Computed values

HSE predicts that triclinic NdMoO₄Br (P1̄) has a crystallographic density D_x of 4.75 g cm⁻³ and a ΔE vs. competing phases of -17 meV per atom.